First-principles data

When ZrPd15Sn4 in P4/mmm is calculated with DFT (r2SCAN), the average volume of zirconium atoms by Bader partitioning is 12.3 Å3, the average volume of palladium atoms by Bader partitioning is 16.4 Å3 and the average volume of tin atoms by Bader partitioning is 15.6 Å3.